When orthorhombic MoSi2Ti3 in Cmmm, orthorhombic is calculated with RPA@r2SCAN, the formation energy is -0.50 eV/atom.
We ran r2SCAN meta-GGA on trigonal LiLuS2 in P-3m1, trigonal and found that its hole mass (harmonic mean over directions) is 0.516 m_e.
When cubic BiO6Sr2Ta in Fm-3m, cubic is calculated with HSE06 hybrid DFT, the theoretical band gap is 3.32 eV.
We ran MACE-MPA-0 (machine-learned potential) on tetragonal AuCdGe2La in I-4m2, tetragonal and found that its volume is 22.1 Å³/atom.
We ran DFT (PBEsol) on Pb4SSe2Te in Cmmm (remark: doubtful: the gap is so narrow that the bands may be crossed or inverted) and found that its theoretical smallest direct gap is 0.100 eV.
We ran r2SCAN meta-GGA on Ti2RuMoN4 in P-6m2 and found that its density is 7.317 g/cm³, its mean distance to the nearest neighbour is 2.090 Å, its lattice constant a is 2.884 Å, its lattice constant c is 10.99 Å and its mean distance from the Ru site to its 6 nearest neighbours is 2.281 Å.
When TiAlSi in Cmcm is calculated with DFT (PBEsol), the longitudinal speed of sound in a polycrystal is 8.115 km/s, the transverse speed of sound in a polycrystal is 4.955 km/s and the elastic Debye temperature is 664.9 K.
When L12 Pd3Sn (ε_biax = +1.5% in the (111) plane) is calculated with DFT (PBEsol), the energy relative to the unstrained cell is 6.285 meV/atom and the mean in-plane stress, positive in tension is 4.134 GPa.
When tetragonal Ca3P4Ru4Sr in I4mm, tetragonal is calculated with DFT (PBEsol), the bulk modulus is 42 GPa.
When tetragonal AgBiF4 in I41/amd, tetragonal is calculated with r2SCAN+SOC, the volume is 15.1 Å³/atom.
When orthorhombic Ba3S4Sn in Pmm2, orthorhombic is calculated with AM05 (remark: without LO-TO splitting), the highest zone-center phonon is 249 cm-1.
When rhombohedral CdHgSTe in R3m, rhombohedral (ε_biax = -1.2% in the (10-10) plane) is calculated with r2SCAN meta-GGA, the volume is 30.0 Å³/atom.